Computed values

HSE06 on r²SCAN geometries run on Ga2O3 in the amorphous state, Ga atom (bonded to 4 O; 3.59 Å from the defect) at an O vacancy with one H 2.5 Å away (charge -1; as H on metal; the missing O was bonded to 3 Ga; the metals nearest to the vacant site are Ga at 1.1 Å, Ga at 1.6 Å, Ga at 2.5 Å, Ga at 3.1 Å and Ga at 3.4 Å) (remark: such values missed their lab check; a learned potential made the glass; metals trap two of the electrons) finished: nuclear quadrupole coupling constant C_Q of ⁷¹Ga = 17.1 MHz